1. diffusion of the interstitial O along the Σ11 (113)[1-10] symmetric tilt grain boundary in L12 Al3Sc: RPBE (remark: not checked against measurements) defect segregation energy with respect to bulk Al3Sc (negative = bound) -0.99 eV